Computed values

Q: What does r2SCAN+D3(BJ) give for the (10-10) surface of La6AlSb2 [P-62m] (7.3 Å film)?
A: The surface formation energy is 1.03 J/m^2.

Q: What does PBEsol give for the (110) surface of AgSn4Se5 [I4/m] (19.6 Å film)?
A: The surface formation energy is 0.34 J/m^2.

Task: estimate the r²SCAN result for the Ag2SeO4 (001) surface [Fddd, orthorhombic] (film 12.5 angstroms in thickness).
Answer: surface formation energy 0.37 J/m^2

Q: What does PBEsol give for the LiBaP (11-20) surface [P-6m2, hexagonal] (film 13.1 angstroms in thickness)?
A: The surface formation energy is 0.76 J/m^2.

Task: estimate the r²SCAN result for the (100) surface of Pd13Sn2 [P-1] (9.0 Å film).
Answer: surface formation energy 1.60 J/m^2

Task: estimate the PET-MAD-S 1.6 (machine-learned potential) result for the Hf3Zr3GaBi2 (10-10) surface [P-62m, hexagonal] (film 19.7 angstroms in thickness).
Answer: surface formation energy 1.42 J/m^2

Q: What does PBEsol give for the MgNbRuAl (110) surface [F-43m, cubic] (film 4.4 angstroms in thickness)?
A: The surface formation energy is 1.86 J/m^2.

Q: What does r2SCAN+D3(BJ)-ATM+SOC give for the Cs2TiF6 (110) surface [Fm-3m, cubic] (film 9.5 angstroms in thickness)?
A: The surface formation energy is 0.21 J/m^2.